Calculated properties

[rVV10] Pt3VSe8 (P2/m, #10), neutral antisite Pt on the Se sublattice (site 1 of 4), 24-atom cell: average outward movement of the atoms coordinating the defect site = -0.045 Å, largest displacement of a host atom = 0.170 Å
[OFR2] Na6TeSeH2 (Fm-3m): volume per atom = 19 Å^3/atom
[DFT-r2SCAN] Al2In2SeS3 (Cm, #8) (remark: doubtful: the cell and its end members may not have kept one structure): E_mix (ref. InAlS2 and InAlSe2, both C2/m) = 6.088 meV per atom
[DFT-PBEsol] Z-phase TaCrN (P4/nmm), (101) surface, 11.1 Å film: density of states within about 0.2 eV of the Fermi energy = 0.530 states/eV per atom
[DFT-r2SCAN] Ni2Pd4Ge2Si (Amm2, #38), (010) face, 16.3 Å film: WF = 4.6 eV
[revTPSS] In3Ga3S2Te4 (Cm), sheet, 3 layers: calculated lowest direct band-gap energy E_dir = 1.168 eV
[DFT (LDA)] Nb3HfCN2 (Imm2, #44): calculated electronic band gap = 0.0 eV
[DFT (LDA)] Al3Ga3PAs5 (R3): me* = 0.08 m_e
[DFT-PBEsol] Ni5Pt3Mn2 (P4/mmm, #123): density of states within about 0.4 eV of the Fermi energy = 1.339 states/eV per atom, DOS spin polarization near EF = -8.05 %, GH = 73.85 GPa, Hill Young's modulus EH = 197.8 GPa, c11 = 345.3 GPa, c12 = 114.7 GPa
[DFT-HSE06] BiVLu2O8 (I-4, #82) (remark: doubtful: the cell and its end members may not have kept one structure): E_mix (ref. LuVO4 and LuBiO4, both I41/a) = 22.71 meV per atom
[HSEsol] GaInTe2 (P3m1, #156), nanosheet, 1 layer: calculated lowest direct band-gap energy E_dir = 2.059 eV
[DD-PBE0] beta-TiBa2O4: calculated largest energy gap near the Fermi level = 6.732 eV, calculated occupied-unoccupied gap = 6.732 eV